When Li3H3ICl2Br3 (Cm) is calculated with DFT (LDA), the formation energy referenced to the Cm phases of LiHClBr and LiHIBr is 6.348 meV/atom.